r2SCAN run on In-Ga-Zn oxide (amorphous, 3:1:1 metal atomic ratio), 11 O atoms (those within 4 Å of the defect) at an O vacancy (charge 0; the missing O was bonded to 3 In; nearest metals In at 1.7 Å, In at 1.9 Å, In at 2.0 Å, In at 3.6 Å and Zn at 3.7 Å) (remark: not checked against measurements; a learned potential made the glass) finished: mean initial-state O 1s binding-energy shift (relative to the same atoms without the defect) = 0.07 eV